DFT results

Q: What does DFT-r2SCAN give for MgCd2Hg2Se5 (I-4m2)?
A: The volume is 29 Å³ per atom.

Task: estimate the r²SCAN+rVV10 result for CaCu2SeS (C2/m).
Answer: me* 0.19 m_0

Q: What does SCAN give for LiSr4B3N6 (Im-3m)?
A: The computed direct band gap is 3.421 eV.

Q: What does PET-MAD-S 1.6 (machine-learned potential) give for W2HfSi2C5 (P3m1) (on the lattice of W2TiSi2C5) (remark: without LO-TO splitting)?
A: The ω_max(Γ) is 877 cm-1.

Task: estimate the PET-MAD-S 1.6 (machine-learned potential) result for BeCd2Zn2Te5 (Imm2).
Answer: volume 30 Å³ per atom

Task: estimate the GW (G₀W₀@HSE06) result for CdCN₂ (cadmium cyanamide) (R3̄m) (+0.5% (0001) biaxial strain).
Answer: computed band gap 4.2 eV

Task: estimate the GLLB-SC result for AgGaTe₂ (silver gallium telluride) (I4̄2d) (under uniaxial strain of -2.25% in the [110] direction).
Answer: computed direct band gap 0.869 eV
When unstrained AgGaTe2 (chalcopyrite, I-42d) is measured, the band gap is 1.32 eV (300 K).

Task: estimate the DFT-r2SCAN result for BaPbCdO2Br2 (Cm).
Answer: me* 0.91 m_0

Task: estimate the SG4 result for HfPt₂Ni (P4/mmm).
Answer: density of states within about 0.4 eV of the Fermi energy 0.261 states/eV per atom

Task: estimate the DFT-HSE06 result for PtAu₂Cu (Cmmm).
Answer: volume 16 Å³ per atom

Task: estimate the BEEF-vdW result for Si₆CSn₂Ge₃ (C2).
Answer: volume 21 Å³ per atom

Q: What does DFT-r2SCAN give for PbB2Se4 (I422)?
A: The lowest q = 0 optical phonon frequency ν_opt (minus sign if imaginary) is 19.95 cm-1, the mean κ_lat (T = 300 K) is 2.392 W m-1 K-1, the in-plane (⊥ c) lattice thermal conductivity at 300 K is 0.722 W m-1 K-1, the lattice thermal conductivity κL along c at 300 K is 5.730 W m-1 K-1 and the orientation-averaged phonon thermal conductivity at 300 K for isotopically pure material is 2.578 W m-1 K-1.